Al on Si's site next to O on C's site in 4H-SiC in P63mc (4H polytype, charge +1, on the Si site with 4 C at 1.88 to 1.89 Å and the C site with 4 Si at 1.88 to 1.90 Å, atom: C with 3 Si at 1.84 to 1.87 Å and 1 Al at 1.94 Å, 1.9 Å from the defect) was studied in HSE06 ΔSCF on r2SCAN geometries (remark: such values missed their lab check), where its C 1s core-level shift relative to the same site in the perfect crystal equals -0.19 eV and its C 1s BE shift referenced to the mean over C sites in the pristine host equals -0.21 eV.
Within PBEsol + non-self-consistent spin-orbit coupling on rescaled r2SCAN geometries, an isolated [100] wire in vacuum, 1.15 nm in diameter, of Al3Zr (zirconium trialuminide) in #139 (D0₂₃ structure, repeat unit Al18Zr6 (24 atoms), 300 K, transport along the nanowire axis) (remark: not checked against measurements; functionals differ widely on its moments) is found to have a ballistic conductance for a Fermi level shift of -0.2 eV of 3.89 G₀, a ballistic conductance for a Fermi level shift of -0.1 eV of 2.75 G₀, a ballistic conductance for a Fermi level shift of +0.1 eV of 3.80 G₀ and a ballistic conductance for a Fermi level shift of +0.2 eV of 4.78 G₀.
C on O's site next to W on Hf's site in monoclinic HfO2 in P21/c (in its lowest form at each charge) was studied in hybrid DFT (HSE06) (remark: the supercell may bias an open shell's anisotropy; not checked against measurements), where its P_min (q = -2, EF at VBM), lowest principal value of the elastic dipole tensor Pij (P > 0 for expansion) equals 0.9 eV, its elastic dipole tensor, middle principal component, q = -2, EF at VBM, positive if the defect expands the lattice equals 1.9 eV and its largest principal value of the elastic dipole tensor in charge state -2 with the Fermi level at the VBM (positive for lattice expansion) equals 11.7 eV.
Within r2SCAN+rVV10, the ligand transfer F* + Al(C2H5)3 → C2H5* + AlF(C2H5)2, which hands C2H5 to a top Zr atom (originally bonded to 5 F and 3 O) on surface-fluorinated monoclinic ZrO2(-111) (F coverage: 18.0 atoms/nm²) (periodic surface cell, 1.33 nm² in area) (remark: the starting site has a lower form; the surface is metastable, as it has a lower form) is found to have a zero-point energy contribution to the activation energy from the adsorbed state of 0.03 eV, a ΔZPE‡ (separated reactants → TS) of 0.05 eV, a ΔZPE of adsorption before reaction of 0.02 eV and a ZPE(separated products) − ZPE(separated reactants) of 0.01 eV.